monoclinic hafnium oxide, point defect Al<sub>Hf</sub> | HSE06 hybrid DFT | total magnetic moment in charge state 0: 1 μB | total magnetic moment in charge state -1: 0 μB